Calculated properties

MACE-MPA-0+D3(BJ) (machine-learned potential) gives a 2D slab of BiSbSeTe2 (No. 12) (1 layer) an energy of cleavage of 0.4 J/m².

PBE+D2 gives a 2D slab of As2O3 (No. 43) (3 layers) an energy of cleavage of 0.2 J/m².

PBE+D3(BJ) predicts that a 2D slab of BiAsSe2Te (No. 160) (3 layers) has an energy of cleavage of 0.4 J/m².

PBE+D3(BJ) gives a 2D slab of BiSb3Te6 (No. 8) (1 layer) an energy of cleavage of 0.5 J/m².